Within transition-state theory on optB88-vdW//r2SCAN+rVV10 (no better than guessing on published processes), the initial uptake of methoxo(methyl)bis(methylcyclopentadienyl)hafnium with no inhibitor on bare Ru(0001) versus amorphous HfO2 with 6.7 OH per nm² (precursor at 10 Pa) (remark: r2SCAN+rVV10 missed its lab check on sticking probabilities; first steps on ideal surfaces, not a film's selectivity; one patch of a glass that a learned potential made; the limits are for a further step that takes 1 s or no time; this approach missed its lab check on selectivity; uptake on HfO2 may be too low; uptake on Ru(0001) may be too high) is found to have a lower limit of log10 of the uptake rate on Ru(0001) over that on HfO2 (150 °C) of 0.0, a lower limit of log10 of the uptake rate on Ru(0001) over that on HfO2 (250 °C) of 0.0, a upper limit of log10 of the uptake rate on Ru(0001) over that on HfO2 (150 °C) of 1.1 and a upper limit of log10 of the uptake rate on Ru(0001) over that on HfO2 (250 °C) of 2.1.